Calculations on the band of the Al-O stretch of OH bonded to two Al (mixed with the antisymmetric Si-C stretch of CH3 bonded to Si; 2 modes per cell) at the reacting site before the step O-H* + O-SiMe2(NMe2)* → (O)2SiMe2* + HNMe2 (earlier: SiMe2(NMe2)2 binds at O-H and loses NMe2 as HNMe2) on hydroxylated α-Al₂O₃(0001) (15.3 bridging OH/nm²) (cell area 1.4 nm²) with r²SCAN+rVV10 yield a mean length of the stretching bonds of 1.812 Å, a Cartesian force constant between the bond's two atoms (along the bond) of 11.1 eV/Å² and a share of the named motion in the band of 38 %.
With rev-vdW-DF2, we obtain for the band of the antisymmetric N-C stretch of CH3 bonded to N (3 modes per cell) at the reacting site after the step S-H* + Hf(NMe2)4 → S-Hf(NMe2)3* + HNMe2 on fully passivated Ge(100)-2×1 with one SH on each dimer atom along one side of the row and one H on each along the other (cell area 1.3 nm²) (remark: the product may have lower forms) a mean length of the stretching bonds of 1.453 Å.
Calculations on the band of the C-C stretch of CH2 bonded to C and Ir (one mode per cell) at the reacting site after the step Ru(EtCp)2 → C14H17Ru* + H* (Ru(EtCp)2 dissociates at a C-H bond of an ethyl's CH3) on Ir(111) with fcc-site O at one-quarter-monolayer coverage in a (2×2) arrangement (cell area 1.0 nm²) with PBEsol (remark: the product may have lower forms) yield a mean length of the stretching bonds of 1.518 Å.
With r²SCAN+rVV10, we obtain for the band of the C-C stretch of CH3 bonded to C (mixed with the N-C stretch of CH2 bonded to C and N; Si-N stretch of N bonded to two C and Si; the lower in wavenumber of 2 such; one mode per cell) at the reacting site after the step Si-H* + Hf(NEtMe)4 → Si-NEtMe* + HfH(NEtMe)3 on H-saturated Si(100)-2×1 (two H per dimer, one on each Si) (cell area 1.2 nm²) (remark: the product may have lower forms) a mean length of the stretching bonds of 1.521 Å, a Cartesian force constant between the bond's two atoms (along the bond) of 18.2 eV/Å² and a share of the named motion in the band of 32 %.
Calculations on the band of the antisymmetric C-H stretch of CH3 bonded to N (the higher in wavenumber of 2 such; 6 modes per cell) at the reacting site after the step B-O-H* + Hf(NMe2)4 → B-O-Hf(NMe2)3* + HNMe2 (earlier: BCl3 binds at O-H and loses Cl as HCl, then H2O replaces the grafted group's Cl with OH, releasing HCl (twice)) on α-cristobalite SiO₂(101) surface with 4.9 single silanol groups per nm² (cell area 1.6 nm²) with rev-vdW-DF2 (remark: the product may have lower forms) yield a mean length of the stretching bonds of 1.102 Å.
Calculations on the band of the N-H stretch of weakly hydrogen-bonded NH bonded to two Si (one mode per cell) at the reacting site after the step N-H* + HfCl4 → N-HfCl3* + HCl on NH₂/NH-terminated β-Si₃N₄(0001) (6.0 NH₂ nm⁻², 6.0 NH nm⁻²) (cell area 1.5 nm²) with r²SCAN+rVV10 (remark: the product may have lower forms) yield a mean length of the stretching bonds of 1.014 Å, a Cartesian force constant between the bond's two atoms (along the bond) of 40.6 eV/Å² and a hydrogen-bond length from H to N of 2.38 Å.
Calculations on the band of the antisymmetric Si-C stretch of CH3 bonded to Mo and Si (one mode per cell) at the reacting site before the step F* + SiMe3* → SiMe3F (earlier: SiMe3F dissociates at its bond to F) on bare Mo(110) (1.1 nm² cell) with rev-vdW-DF2 yield a mean length of the stretching bonds of 1.929 Å.
Calculations on the band of the Ga-O stretch of OH bonded to Ga (the higher in wavenumber of 2 such; one mode per cell) at the reacting site before the step O-H* + WF6 → O-WF5* + HF on a-InGaZnO₄ surface at a coverage of 6.9 OH/nm² (cell area 1.2 nm²) with rev-vdW-DF2 (remark: one small patch, and a learned potential made the glass) yield a mean length of the stretching bonds of 1.807 Å.